{"compound": "manganese mercury sulfide Mn2HgS3", "space_group": "P3m1, no. 156", "method": "DFT (PBE)", "remark": "doubtful: it includes the strain energy of another functional's geometry", "formation energy [eV/atom]": -0.36}
{"compound": "Sc2PCl3", "space_group": "P4/mmm, no. 123", "method": "DFT (r2SCAN)", "remark": "doubtful: it includes the strain energy of another functional's geometry", "formation energy [eV/atom]": -1.87}
{"compound": "CrMoO6", "space_group": "Amm2", "method": "revTPSS", "remark": "doubtful: it includes the strain energy of another functional's geometry", "formation energy [eV/atom]": -1.48}
{"compound": "tin molybdenum selenide SnMoSe4", "space_group": "P2/m, no. 10", "method": "r²SCAN+rVV10", "formation energy [eV/atom]": -0.38}
{"compound": "palladium nickel germanide PdNi3Ge4", "space_group": "Pm, no. 6", "method": "DFT-LDA", "remark": "doubtful: it includes the strain energy of another functional's geometry", "formation energy [eV/atom]": -0.40}
{"compound": "iridium platinum silicide IrPtSi2", "space_group": "Pmn21, no. 31", "method": "DFT-LDA", "formation energy [eV/atom]": -0.79}
{"compound": "In2GaAlSb4", "space_group": "P1", "method": "DFT (PBE)", "formation energy [eV/atom]": -0.13}
{"compound": "titanium tungsten nitride TiWN2", "space_group": "P3m1, no. 156", "method": "DFT (PBEsol)", "remark": "doubtful: it includes the strain energy of another functional's geometry", "formation energy [eV/atom]": -0.86}
{"compound": "cadmium mercury zinc telluride CdHgZnTe3", "space_group": "Cm, no. 8", "method": "DFT (PBEsol)", "formation energy [eV/atom]": -0.30}
{"compound": "weberite-type Y3TaO7", "space_group": "C2221, no. 20", "method": "WC", "remark": "doubtful: it includes the strain energy of another functional's geometry", "formation energy [eV/atom]": -3.51}
{"compound": "In3Ga2Sb4As", "space_group": "R3m, no. 160", "method": "DFT-LDA", "formation energy [eV/atom]": -0.09}
{"compound": "intermetallic ThIrAl", "space_group": "P-62m, no. 189", "method": "DFT-LDA", "remark": "doubtful: it includes the strain energy of another functional's geometry", "formation energy [eV/atom]": -0.94}